Relaxed structures from a DFT study of H at the Σ11 (113)[1-10] symmetric tilt grain boundary in fcc Au

They can include metastable forms and reference structures, such as a clean host or a free molecule. Learned potentials proposed many of the starting structures, and made any amorphous part.

A periodic cell (Au108H), relaxed in r2SCAN:
109
Lattice="12.3734 0 0 0 12.3734 0 0 0 12.3734" pbc="T T T"
Au 8.248 0.002 0.001
Au 6.188 2.065 0
Au 10.305 2.067 0
Au 2.063 6.19 -0.001
Au 6.191 6.193 -0.001
Au 10.309 6.194 -0.001
Au 4.128 8.247 -0.001
Au 8.245 8.249 -0.001
Au 12.371 8.25 -0.001
Au 6.19 10.313 -0.001
H 1.035 1.035 1.032
Au 6.188 0.002 2.064
Au 10.304 -0.001 2.065
Au 4.132 2.066 2.064
Au 8.246 2.066 2.064
Au 12.309 2.129 2.126
Au 2.065 4.134 2.064
Au 6.19 4.129 2.064
Au 10.29 4.146 2.067
Au 4.126 6.192 2.065
Au 8.246 6.193 2.065
Au 12.372 6.191 2.064
Au 2.063 8.249 2.064
Au 6.191 8.248 2.065
Au 10.309 8.248 2.066
Au 4.145 10.294 2.067
Au 8.246 10.312 2.065
Au 12.372 10.305 2.066
Au 2.124 12.312 2.127
Au 4.145 -0.001 4.145
Au 8.246 0.002 4.127
Au 12.372 0 4.133
Au 2.064 2.067 4.132
Au 6.191 2.066 4.127
Au 10.29 2.068 4.146
Au 4.124 4.123 4.124
Au 8.243 4.132 4.131
Au 12.369 4.147 4.146
Au 2.064 6.192 4.127
Au 6.186 6.187 4.126
Au 10.305 6.195 4.131
Au 4.13 8.245 4.13
Au 12.372 8.248 4.128
Au 8.25 8.254 4.127
Au 2.066 10.293 4.147
Au 6.193 10.309 4.13
Au 10.312 10.317 4.124
Au 2.063 0.003 6.189
Au 6.191 0.001 6.191
Au 10.31 0.002 6.191
Au -0.001 2.065 6.189
Au 4.126 2.067 6.19
Au 8.246 2.066 6.192
Au 2.064 4.128 6.19
Au 6.187 4.127 6.187
Au 10.306 4.131 6.195
Au 4.126 6.187 6.186
Au 8.247 6.191 6.189
Au 12.371 6.192 6.191
Au 2.064 8.248 6.191
Au 6.189 8.249 6.188
Au 10.31 8.254 6.187
Au 4.13 10.31 6.193
Au 8.25 10.313 6.187
Au 12.372 10.313 6.191
Au -0.001 0.002 8.248
Au 4.128 0.001 8.245
Au 8.245 0.002 8.246
Au 2.062 2.064 8.249
Au 6.191 2.066 8.246
Au 10.31 2.067 8.247
Au 4.13 4.131 8.243
Au 12.371 4.127 8.248
Au 2.064 6.192 8.245
Au 6.189 6.191 8.247
Au 12.372 8.248 8.246
Au 4.126 8.253 8.25
Au 8.247 8.25 8.247
Au 2.065 10.312 8.246
Au 10.306 10.311 8.243
Au 8.25 4.127 8.252
Au 10.309 6.188 8.251
Au 6.186 10.313 8.25
Au 2.065 -0.001 10.304
Au 6.19 0.002 10.311
Au 10.291 -0.001 10.291
Au 4.145 2.068 10.29
Au 8.246 2.065 10.311
Au 12.371 2.067 10.307
Au 2.065 4.147 10.29
Au 6.193 4.131 10.306
Au 10.312 4.125 10.314
Au 4.13 6.195 10.306
Au 8.249 6.188 10.31
Au 12.371 6.193 10.309
Au 2.065 8.248 10.309
Au 10.305 8.246 10.307
Au 6.186 8.254 10.31
Au 4.124 10.316 10.313
Au 8.242 10.31 10.307
Au 12.37 10.294 10.291
Au 2.125 2.13 12.309
Au 12.311 12.309 12.312
Au 4.13 -0.001 12.372
Au 4.146 4.147 12.37
Au 8.245 4.128 12.372
Au 12.37 4.137 12.372
Au 2.066 10.303 12.372
Au 10.29 10.293 12.371

A periodic cell (Au108H), relaxed in r2SCAN:
109
Lattice="12.3734 0 0 0 12.3734 0 0 0 12.3734" pbc="T T T"
Au 0.006 0.007 0.002
Au 4.131 0.005 0
Au 6.189 2.065 -0.001
Au 10.314 2.063 0.002
Au 0.006 4.128 -0.001
Au 8.248 4.125 0.003
Au 2.067 6.189 0
Au 6.187 6.19 0.001
Au 4.132 8.254 0.001
Au 8.25 8.254 0.001
Au 2.072 10.318 0.004
Au 10.313 10.316 0.001
Au 2.068 0.001 2.06
Au 6.189 0.006 2.058
Au 10.313 0.007 2.056
Au 0.006 2.063 2.055
Au 4.13 2.065 2.057
Au 8.251 2.069 2.06
Au 2.071 4.124 2.052
Au 6.191 4.129 2.06
Au 10.314 4.128 2.056
Au 0.004 6.191 2.058
Au 4.132 6.19 2.055
Au 8.252 6.189 2.056
Au 2.068 8.254 2.057
Au 6.186 8.254 2.056
Au 10.314 8.252 2.058
Au 0.006 10.315 2.056
Au 4.128 10.315 2.061
Au 8.247 10.319 2.053
Au 0.005 0.006 4.119
Au 4.128 0.002 4.119
Au 8.246 0.01 4.116
Au 2.072 2.06 4.116
Au 6.191 2.069 4.12
Au 10.313 2.063 4.12
Au 0.009 4.107 4.1
Au 4.134 4.123 4.116
Au 8.253 4.132 4.122
Au 2.087 6.187 4.101
Au 6.187 6.189 4.12
Au 10.313 6.188 4.115
Au 0.005 8.255 4.115
Au 4.132 8.253 4.12
Au 8.232 8.256 4.101
Au 2.065 10.312 4.123
Au 6.184 10.319 4.117
Au 10.311 10.335 4.1
Au 0.068 6.125 6.122
Au 10.252 8.316 6.12
Au 2.068 0.007 6.181
Au 6.186 0.007 6.182
Au 10.313 0.005 6.183
Au 0.006 2.064 6.182
Au 4.132 2.062 6.182
Au 8.251 2.063 6.181
Au 2.087 4.109 6.18
Au 6.187 4.126 6.182
Au 10.312 4.12 6.182
Au 4.131 6.189 6.183
Au 8.245 6.189 6.183
Au 2.073 8.255 6.182
Au 6.189 8.253 6.183
Au 0.006 10.323 6.181
Au 4.131 10.316 6.182
Au 8.232 10.335 6.179
H 11.343 7.22 7.215
Au 0.006 0.005 8.248
Au 4.133 0.007 8.248
Au 8.249 0.009 8.248
Au 2.069 2.061 8.248
Au 6.186 2.062 8.248
Au 10.314 2.065 8.247
Au 0.008 4.118 8.248
Au 4.132 4.127 8.248
Au 2.073 6.188 8.247
Au 6.19 6.19 8.247
Au 4.13 8.253 8.246
Au 8.248 8.256 8.248
Au 2.088 10.336 8.25
Au 6.187 10.316 8.248
Au 10.312 10.325 8.248
Au 8.232 4.108 8.25
Au 10.253 6.125 8.31
Au 0.067 8.32 8.309
Au 2.073 0.009 10.314
Au 6.192 0.002 10.31
Au 10.312 0.008 10.311
Au 0.006 2.061 10.311
Au 4.128 2.068 10.31
Au 8.247 2.06 10.314
Au 2.066 4.131 10.306
Au 6.184 4.125 10.314
Au 10.312 4.108 10.33
Au 0.006 6.189 10.313
Au 4.131 6.19 10.309
Au 8.233 6.188 10.329
Au 2.087 8.257 10.33
Au 6.188 8.254 10.309
Au 10.313 8.256 10.316
Au 0.007 10.335 10.33
Au 4.136 10.319 10.314
Au 8.254 10.313 10.307
Au 8.252 0.003 12.371
Au 2.068 2.068 12.369
Au 4.127 4.129 12.369
Au 10.315 6.191 12.371
Au 0.005 8.253 12.372
Au 6.192 10.316 12.37

A periodic cell (Au107H), relaxed in r2SCAN:
108
Lattice="12.3734 0 0 0 12.3734 0 0 0 12.3734" pbc="T T T"
H 9.228 11.402 0.972
Au 2.053 0.01 2.048
Au 6.2 0.019 2.024
Au 4.126 2.067 2.047
Au 8.23 2.052 2.024
Au 12.362 2.078 2.046
Au 6.18 4.123 2.045
Au 10.297 4.126 2.048
Au 8.236 6.195 2.046
Au 6.171 8.264 2.045
Au 10.297 8.26 2.05
Au 4.121 10.326 2.048
Au 8.18 10.326 2.046
Au 10.297 0.075 2.05
Au 2.056 4.129 2.052
Au 4.12 6.193 2.053
Au 12.362 6.192 2.05
Au 2.055 8.258 2.051
Au 12.36 10.323 2.05
Au 4.11 0.01 4.119
Au 8.231 0.018 4.113
Au 12.364 0.008 4.116
Au 2.055 2.072 4.114
Au 6.18 2.068 4.108
Au 10.295 2.077 4.115
Au 4.119 4.128 4.114
Au 8.239 4.141 4.121
Au 12.365 4.134 4.115
Au 2.052 6.197 4.114
Au 6.177 6.194 4.112
Au 10.3 6.192 4.114
Au 4.113 8.258 4.114
Au 8.239 8.26 4.113
Au 12.36 8.262 4.111
Au 2.055 10.322 4.114
Au 6.172 10.327 4.113
Au 10.298 10.324 4.112
Au 2.051 0.012 6.176
Au 6.178 0.009 6.186
Au 10.296 0.01 6.18
Au 4.121 2.071 6.181
Au 8.237 2.068 6.185
Au 12.362 2.071 6.181
Au 2.055 4.133 6.18
Au 6.178 4.127 6.181
Au 10.3 4.13 6.183
Au 4.117 6.195 6.179
Au 8.237 6.2 6.175
Au 12.363 6.196 6.176
Au 2.053 8.26 6.176
Au 6.176 8.259 6.178
Au 10.301 8.259 6.179
Au 4.12 10.321 6.18
Au 8.238 10.327 6.178
Au 12.363 10.32 6.182
Au 4.114 0.011 8.24
Au 12.367 0.009 8.236
Au 2.056 2.071 8.246
Au 4.12 4.128 8.246
Au 8.237 4.134 8.242
Au 12.362 4.128 8.243
Au 2.055 6.194 8.242
Au 6.178 6.194 8.246
Au 10.301 6.194 8.244
Au 4.119 8.26 8.243
Au 8.237 8.255 8.233
Au 12.366 8.258 8.238
Au 2.058 10.32 8.244
Au 10.296 10.327 8.246
Au 8.239 0.009 8.261
Au 6.185 2.062 8.259
Au 10.295 2.067 8.252
Au 6.18 10.326 8.251
Au 2.058 0.01 10.304
Au 6.221 0.004 10.347
Au 10.268 0.017 10.324
Au 8.242 2.022 10.349
Au 4.135 2.061 10.31
Au 12.354 2.066 10.306
Au 2.056 4.126 10.303
Au 6.185 4.113 10.311
Au 10.293 4.122 10.306
Au 4.121 6.193 10.302
Au 8.236 6.19 10.304
Au 12.362 6.194 10.3
Au 2.056 8.259 10.301
Au 6.18 8.269 10.306
Au 10.294 8.261 10.294
Au 4.125 10.329 10.305
Au 12.363 10.326 10.296
Au 8.229 10.353 10.323
Au 10.297 10.323 12.301
Au 4.134 0.01 12.363
Au 12.358 0.017 12.358
Au 6.225 2.021 12.368
Au 10.268 2.049 12.358
Au 2.059 2.067 12.361
Au 4.115 4.133 12.364
Au 8.236 4.115 12.362
Au 12.369 4.14 12.361
Au 2.05 6.198 12.361
Au 6.179 6.191 12.362
Au 10.294 6.194 12.362
Au 4.108 8.254 12.362
Au 8.232 8.261 12.358
Au 12.362 8.259 12.362
Au 2.054 10.326 12.363
Au 6.198 10.355 12.357

A periodic cell (Au108H), relaxed in r2SCAN:
109
Lattice="12.3734 0 0 0 12.3734 0 0 0 12.3734" pbc="T T T"
Au 8.307 8.192 0.056
Au 6.117 10.383 0.056
Au 2.052 0.011 2.061
Au 6.177 0.027 2.076
Au 10.306 0.003 2.054
Au 4.114 2.075 2.061
Au 8.247 2.072 2.056
Au 12.368 2.066 2.056
Au 2.059 4.133 2.057
Au 6.181 4.128 2.057
Au 10.313 4.125 2.06
Au 0.002 6.189 2.06
Au 4.121 6.196 2.053
Au 8.248 6.173 2.077
Au 2.054 8.255 2.056
Au 6.181 8.253 2.062
Au 10.327 8.252 2.075
Au -0.001 10.319 2.056
Au 4.099 10.321 2.075
Au 8.246 10.32 2.061
Au 4.114 0.011 4.124
Au 8.246 0.007 4.12
Au 12.369 0.006 4.116
Au 2.056 2.07 4.119
Au 6.18 2.072 4.121
Au 10.308 2.066 4.116
Au 4.118 4.134 4.116
Au 8.246 4.127 4.12
Au 12.371 4.129 4.118
Au 2.058 6.193 4.116
Au 6.18 6.193 4.12
Au 10.312 6.189 4.123
Au 0 8.254 4.12
Au 4.118 8.255 4.12
Au 8.245 8.256 4.119
Au 2.054 10.318 4.121
Au 6.182 10.317 4.119
Au 10.308 10.32 4.12
Au 2.059 0.006 6.181
Au 6.18 0.007 6.177
Au 10.312 0.01 6.173
Au 4.118 2.067 6.181
Au 8.246 2.071 6.175
Au 12.371 2.07 6.177
Au 2.055 4.129 6.176
Au 6.18 4.128 6.175
Au 10.308 4.132 6.179
Au 4.114 6.19 6.172
Au 8.247 6.192 6.175
Au 12.368 6.193 6.18
Au 2.053 8.255 6.175
Au 6.181 8.255 6.178
Au 10.309 8.255 6.175
Au -0.001 10.318 6.175
Au 4.119 10.319 6.176
Au 8.244 10.317 6.179
Au 0.002 0.011 8.236
Au 4.121 0.004 8.243
Au 8.248 0.027 8.22
Au 2.058 2.067 8.24
Au 6.18 2.073 8.239
Au 10.312 2.075 8.235
Au 4.113 4.125 8.236
Au 8.247 4.127 8.239
Au 12.367 4.133 8.239
Au 2.05 6.189 8.236
Au 6.179 6.173 8.219
Au 10.306 6.195 8.242
Au 4.098 8.251 8.22
Au 8.247 8.252 8.234
Au 12.372 8.255 8.241
Au 2.055 10.318 8.24
Au 6.18 10.319 8.237
Au 10.327 10.321 8.22
Au 6.118 8.188 10.24
Au 8.307 10.383 10.24
Au 2.054 0.008 10.301
Au 6.178 0.017 10.302
Au 10.328 0.026 10.3
Au 0 2.072 10.302
Au 4.117 2.073 10.302
Au 8.245 2.07 10.303
Au 2.053 4.128 10.302
Au 6.18 4.13 10.302
Au 10.31 4.126 10.302
Au -0.001 6.193 10.302
Au 4.098 6.172 10.3
Au 8.248 6.183 10.302
Au 2.057 8.255 10.303
Au 10.312 8.252 10.302
Au 4.113 10.32 10.302
Au 12.37 10.318 10.303
H 7.213 9.289 11.332
Au -0.001 0.008 12.367
Au 4.098 0.026 12.37
Au 8.247 0.015 12.368
Au 2.054 2.072 12.368
Au 6.181 2.071 12.367
Au 10.309 2.072 12.369
Au 0 4.128 12.368
Au 4.118 4.127 12.369
Au 8.246 4.13 12.367
Au 2.055 6.192 12.368
Au 6.18 6.185 12.368
Au 10.328 6.174 12.37
Au 4.114 8.253 12.368
Au 12.37 8.255 12.367
Au 2.055 10.319 12.367
Au 10.314 10.32 12.367

A periodic cell (Au108H), relaxed in r2SCAN:
109
Lattice="12.3734 0 0 0 12.3734 0 0 0 12.3734" pbc="T T T"
Au 2.071 0.015 2.033
Au 6.199 -0.001 2.049
Au 4.136 2.063 2.048
Au 10.31 4.114 2.049
Au 0.002 6.161 2.032
Au 8.248 6.178 2.048
Au 2.071 8.24 2.046
Au 10.296 8.24 2.033
Au 0.004 10.307 2.05
Au 4.15 10.309 2.033
Au 0.003 2.062 2.052
Au 8.255 2.055 2.052
Au 2.071 4.115 2.051
Au 6.191 4.121 2.052
Au 4.13 6.183 2.054
Au 6.196 8.243 2.053
Au 8.252 10.306 2.053
Au 10.318 12.366 2.056
Au 0.001 0.006 4.114
Au 4.151 0.015 4.112
Au 2.069 2.058 4.115
Au 6.197 2.061 4.115
Au 10.314 2.062 4.114
Au 0.003 4.119 4.115
Au 4.134 4.114 4.115
Au 8.25 4.116 4.115
Au 2.072 6.171 4.114
Au 6.196 6.181 4.115
Au 10.295 6.161 4.113
Au 4.136 8.24 4.114
Au 8.253 8.244 4.116
Au 12.316 8.176 4.053
Au 6.193 10.306 4.116
Au 10.31 10.308 4.115
Au 2.13 10.371 4.053
Au 8.251 12.37 4.114
H 1.036 9.278 5.149
Au 2.071 0.004 6.181
Au 10.295 0.015 6.183
Au 0.004 2.059 6.18
Au 4.132 2.06 6.181
Au 8.251 2.061 6.18
Au 2.07 4.118 6.18
Au 6.196 4.116 6.181
Au 10.315 4.116 6.182
Au 0.004 6.173 6.181
Au 4.151 6.162 6.183
Au 8.251 6.181 6.181
Au 2.131 8.18 6.242
Au 6.194 8.243 6.179
Au 10.31 8.241 6.181
Au 4.137 10.308 6.179
Au 8.252 10.307 6.18
Au 12.313 10.374 6.243
Au 6.196 12.37 6.18
Au 8.248 0 8.247
Au 2.07 2.061 8.243
Au 6.192 2.055 8.242
Au 10.311 2.064 8.247
Au 0.004 4.117 8.244
Au 4.136 4.113 8.246
Au 8.255 4.122 8.243
Au 6.198 6.177 8.246
Au 10.318 6.185 8.24
Au 0.004 8.242 8.248
Au 8.251 8.243 8.242
Au 2.07 10.309 8.248
Au 6.196 10.307 8.243
Au 4.13 12.365 8.24
Au 0 0.017 8.263
Au 2.072 6.162 8.263
Au 4.151 8.241 8.261
Au 10.295 10.31 8.262
Au 10.311 -0.001 10.311
Au 0.003 2.06 10.308
Au 4.132 2.054 10.302
Au 8.253 2.059 10.305
Au 2.07 4.116 10.306
Au 6.194 4.117 10.305
Au 10.315 4.122 10.303
Au 0.004 6.181 10.306
Au 4.136 6.178 10.309
Au 8.255 6.181 10.302
Au 2.069 8.245 10.305
Au 6.197 8.243 10.307
Au 10.315 8.243 10.306
Au 0.005 10.306 10.305
Au 4.131 10.308 10.306
Au 8.251 10.307 10.307
Au 2.069 12.369 10.307
Au 6.192 12.368 10.303
Au 2.069 2.06 12.361
Au 6.194 2.058 12.363
Au 10.315 2.056 12.367
Au 0.004 4.117 12.361
Au 4.132 4.12 12.365
Au 8.252 4.118 12.363
Au 2.07 6.18 12.361
Au 6.191 6.181 12.366
Au 10.311 6.178 12.359
Au 0.005 8.244 12.364
Au 4.133 8.243 12.361
Au 8.251 8.243 12.362
Au 2.068 10.306 12.365
Au 6.196 10.307 12.362
Au 10.316 10.307 12.362
Au 0.003 12.369 12.364
Au 4.135 12.372 12.359
Au 8.256 12.368 12.367

A periodic cell (Au110H), relaxed in r2SCAN with the first 15 atoms held:
111
Lattice="7.2911 4.8364 0 -7.2911 4.8364 0 0 0 27.6438" pbc="T T T"
Au -3.645 2.45 0
Au -0.729 2.45 0
Au 2.187 2.449 0
Au -2.187 7.286 0
Au 0.729 7.286 0
Au -6.562 5.073 1.371
Au -3.646 5.074 1.371
Au -0.729 5.074 1.371
Au 2.187 5.074 1.371
Au 5.104 5.074 1.371
Au -6.562 5.073 26.273
Au -3.646 5.074 26.273
Au -0.729 5.074 26.273
Au 2.187 5.074 26.273
Au 5.104 5.074 26.273
Au -2.187 2.862 2.511
Au 0.729 2.862 2.511
Au 3.646 2.863 2.511
Au -0.728 7.698 2.511
Au 2.188 7.698 2.511
Au -0.729 0.662 3.832
Au -5.102 5.497 3.831
Au -2.186 5.498 3.831
Au 0.732 5.498 3.832
Au 3.647 5.497 3.834
Au -3.643 3.278 5.019
Au -0.727 3.279 5.022
Au 2.189 3.279 5.019
Au -2.184 8.116 5.019
Au 0.731 8.116 5.022
Au 0.732 1.079 6.298
Au -3.643 5.914 6.299
Au -0.726 5.915 6.298
Au 2.191 5.914 6.304
Au 5.105 5.914 6.304
Au -5.097 3.702 7.507
Au -2.187 3.702 7.507
Au 0.73 3.707 7.507
Au 3.649 3.701 7.505
Au -0.724 8.543 7.507
Au -0.726 1.511 8.788
Au 2.187 1.499 8.781
Au -2.179 6.335 8.78
Au 0.734 6.347 8.788
Au 3.649 6.336 8.796
Au -3.641 4.119 9.985
Au -0.727 4.132 9.979
Au 2.181 4.119 9.969
Au 5.119 4.119 9.969
Au 0.735 8.969 9.978
Au -2.184 1.935 11.303
Au 0.726 1.941 11.303
Au -3.641 6.738 11.277
Au -0.717 6.777 11.303
Au 2.193 6.772 11.303
Au 3.65 4.479 12.384
Au -5.12 4.579 12.447
Au -2.161 4.579 12.448
Au 0.73 4.564 12.453
Au 6.571 4.564 12.452
Au 2.185 2.333 13.831
Au -0.712 2.351 13.832
Au -3.642 2.53 13.834
H 3.654 5.546 13.828
Au -2.177 7.169 13.832
Au 0.719 7.187 13.832
Au -5.124 4.583 15.212
Au -2.162 4.583 15.212
Au 0.728 4.566 15.207
Au 6.567 4.566 15.207
Au 3.647 4.483 15.276
Au -2.186 1.939 16.357
Au 0.725 1.944 16.357
Au -3.644 6.742 16.382
Au -0.72 6.78 16.357
Au 2.19 6.775 16.357
Au -3.644 4.124 17.67
Au -0.729 4.136 17.679
Au 2.179 4.124 17.688
Au 5.116 4.124 17.688
Au 0.732 8.973 17.679
Au -0.728 1.514 18.867
Au 2.184 1.503 18.875
Au -2.182 6.34 18.875
Au 3.647 6.341 18.86
Au 0.731 6.351 18.867
Au -5.099 3.705 20.147
Au -2.189 3.705 20.147
Au 0.729 3.711 20.148
Au -0.727 8.547 20.148
Au 3.647 3.703 20.15
Au 2.189 5.918 21.347
Au 5.103 5.918 21.347
Au 0.73 1.082 21.353
Au -3.645 5.916 21.351
Au -0.728 5.918 21.353
Au -3.645 3.28 22.632
Au -0.729 3.28 22.629
Au 2.187 3.281 22.633
Au -2.186 8.117 22.633
Au 0.73 8.117 22.629
Au -0.73 0.663 23.815
Au -5.103 5.499 23.816
Au -2.187 5.499 23.816
Au 0.731 5.499 23.815
Au 3.646 5.499 23.814
Au -2.187 2.862 25.136
Au 0.729 2.861 25.136
Au 3.646 2.863 25.137
Au -0.729 7.698 25.136
Au 2.188 7.698 25.136

A periodic cell (Au110H), relaxed in r2SCAN with the first 15 atoms held:
111
Lattice="7.2911 4.8364 0 -7.2911 4.8364 0 0 0 27.6438" pbc="T T T"
Au -3.645 2.45 0
Au -0.729 2.45 0
Au 2.187 2.449 0
Au -2.187 7.286 0
Au 0.729 7.286 0
Au -6.562 5.073 1.371
Au -3.646 5.074 1.371
Au -0.729 5.074 1.371
Au 2.187 5.074 1.371
Au 5.104 5.074 1.371
Au -6.562 5.073 26.273
Au -3.646 5.074 26.273
Au -0.729 5.074 26.273
Au 2.187 5.074 26.273
Au 5.104 5.074 26.273
Au -2.188 2.863 2.512
Au 0.729 2.863 2.512
Au 3.645 2.863 2.512
Au -0.729 7.699 2.512
Au 2.187 7.699 2.513
Au -0.729 0.665 3.832
Au -5.104 5.503 3.832
Au -2.187 5.501 3.832
Au 0.729 5.502 3.833
Au 3.646 5.502 3.833
Au -3.646 3.285 5.021
Au -0.728 3.284 5.022
Au 2.187 3.285 5.022
Au -2.189 8.121 5.022
Au 0.729 8.121 5.021
Au 0.729 1.085 6.302
Au -3.646 5.922 6.302
Au -0.73 5.922 6.301
Au 2.187 5.922 6.303
Au 5.104 5.922 6.301
Au -5.104 3.71 7.511
Au -2.189 3.711 7.506
Au 0.73 3.713 7.511
Au 3.644 3.713 7.511
Au -0.727 8.548 7.506
Au -0.731 1.514 8.786
Au 2.187 1.514 8.786
Au 0.73 6.347 8.79
Au 3.644 6.347 8.79
Au -2.186 6.35 8.786
Au -3.649 4.131 9.982
Au -0.738 4.136 9.974
Au 2.187 4.131 9.991
Au 5.112 4.136 9.974
Au 0.732 8.968 9.982
Au -2.187 1.949 11.3
Au 0.724 1.932 11.29
Au -3.641 6.768 11.29
Au -0.73 6.785 11.3
Au 2.187 6.766 11.311
Au 0.7 4.565 12.426
Au 3.674 4.565 12.426
Au -5.104 4.544 12.452
Au -2.189 4.568 12.454
Au 6.563 4.568 12.454
Au 2.187 2.23 13.796
Au -0.732 2.34 13.825
Au -2.184 7.176 13.825
Au 0.723 7.197 13.825
Au 3.651 7.197 13.825
H 2.187 4.007 14.495
Au -5.104 4.544 15.215
Au -2.221 4.586 15.204
Au 0.622 4.602 15.204
Au 3.753 4.602 15.204
Au 6.595 4.586 15.204
Au -2.173 1.974 16.36
Au 0.731 1.951 16.364
Au -3.648 6.788 16.364
Au -0.743 6.811 16.36
Au 2.187 6.77 16.352
Au -3.651 4.148 17.682
Au -0.74 4.155 17.683
Au 2.187 4.156 17.662
Au 5.114 4.155 17.683
Au 0.735 8.984 17.682
Au -0.726 1.532 18.874
Au 2.187 1.536 18.863
Au -2.19 6.369 18.874
Au 0.727 6.362 18.86
Au 3.647 6.362 18.86
Au -5.104 3.724 20.147
Au -2.19 3.727 20.148
Au 0.73 3.727 20.145
Au 3.645 3.727 20.145
Au -0.727 8.563 20.148
Au 2.187 5.935 21.345
Au 0.731 1.098 21.35
Au -3.648 5.935 21.35
Au -0.727 5.934 21.35
Au 5.101 5.934 21.35
Au -3.646 3.293 22.63
Au -0.73 3.292 22.63
Au 2.187 3.295 22.63
Au -2.187 8.128 22.63
Au 0.729 8.129 22.63
Au -0.729 0.67 23.814
Au -5.104 5.507 23.816
Au -2.187 5.506 23.815
Au 0.73 5.506 23.815
Au 3.645 5.506 23.815
Au -2.188 2.864 25.135
Au 0.729 2.864 25.135
Au 3.645 2.864 25.135
Au -0.729 7.701 25.135
Au 2.187 7.7 25.134

A periodic cell (Au110H), relaxed in r2SCAN with the first 15 atoms held:
111
Lattice="7.2911 4.8364 0 -7.2911 4.8364 0 0 0 27.6438" pbc="T T T"
Au -3.645 2.45 0
Au -0.729 2.45 0
Au 2.187 2.449 0
Au -2.187 7.286 0
Au 0.729 7.286 0
Au -6.562 5.073 1.371
Au -3.646 5.074 1.371
Au -0.729 5.074 1.371
Au 2.187 5.074 1.371
Au 5.104 5.074 1.371
Au -6.562 5.073 26.273
Au -3.646 5.074 26.273
Au -0.729 5.074 26.273
Au 2.187 5.074 26.273
Au 5.104 5.074 26.273
Au -2.188 2.864 2.513
Au 0.729 2.863 2.511
Au 3.646 2.864 2.512
Au -0.729 7.7 2.512
Au 2.187 7.7 2.512
Au -0.729 0.668 3.833
Au -5.104 5.504 3.833
Au -2.188 5.505 3.832
Au 0.729 5.504 3.833
Au 3.646 5.504 3.832
Au -3.646 3.289 5.023
Au -0.729 3.289 5.02
Au 2.187 3.288 5.022
Au -2.186 8.126 5.022
Au 0.729 8.125 5.022
Au 0.729 1.091 6.302
Au -3.644 5.927 6.301
Au -0.73 5.927 6.303
Au 2.187 5.928 6.3
Au 5.104 5.928 6.304
Au -5.106 3.72 7.511
Au -2.187 3.717 7.509
Au 0.729 3.719 7.507
Au 3.649 3.72 7.509
Au -0.73 8.556 7.513
Au -0.73 1.515 8.79
Au 2.191 1.523 8.784
Au -2.185 6.361 8.789
Au 0.73 6.361 8.787
Au 3.644 6.354 8.79
Au -3.64 4.143 9.976
Au -0.73 4.135 9.977
Au 2.182 4.144 9.974
Au 5.101 4.14 9.998
Au 0.735 8.986 9.986
Au -2.193 1.928 11.305
Au 0.74 1.956 11.295
Au -3.636 6.785 11.298
Au -0.725 6.77 11.298
Au 2.183 6.799 11.298
Au -2.183 4.531 12.447
Au 3.584 4.576 12.443
Au 6.635 4.582 12.43
Au -5.07 4.576 12.457
Au 0.715 4.568 12.452
Au 2.19 2.347 13.832
Au -0.712 2.368 13.831
H 5.527 4.066 13.826
Au -2.192 7.038 13.832
Au 0.76 7.148 13.832
Au 3.652 7.174 13.832
Au -2.184 4.532 15.214
Au -5.074 4.574 15.202
Au 0.715 4.567 15.207
Au 3.584 4.575 15.216
Au 6.629 4.583 15.229
Au -2.195 1.928 16.355
Au 0.739 1.954 16.363
Au -3.637 6.783 16.361
Au -0.725 6.769 16.362
Au 2.182 6.797 16.361
Au -3.641 4.143 17.681
Au -0.731 4.135 17.68
Au 2.18 4.143 17.683
Au 5.099 4.14 17.659
Au 0.734 8.985 17.67
Au -0.731 1.515 18.865
Au 2.19 1.522 18.871
Au -2.187 6.359 18.866
Au 0.729 6.36 18.868
Au 3.643 6.354 18.865
Au -5.107 3.72 20.142
Au -2.188 3.716 20.145
Au 0.728 3.718 20.147
Au 3.648 3.719 20.144
Au -0.731 8.555 20.141
Au 0.728 1.09 21.349
Au -0.73 5.927 21.348
Au 5.103 5.926 21.346
Au -3.644 5.927 21.35
Au 2.187 5.927 21.351
Au -3.647 3.288 22.627
Au -0.73 3.288 22.63
Au 2.187 3.287 22.628
Au -2.187 8.125 22.63
Au 0.728 8.124 22.629
Au -0.73 0.667 23.814
Au -5.105 5.503 23.815
Au -2.188 5.504 23.815
Au 0.729 5.503 23.815
Au 3.646 5.503 23.815
Au -2.188 2.864 25.134
Au 0.728 2.863 25.135
Au 3.645 2.863 25.135
Au -0.729 7.7 25.136
Au 2.188 7.699 25.135
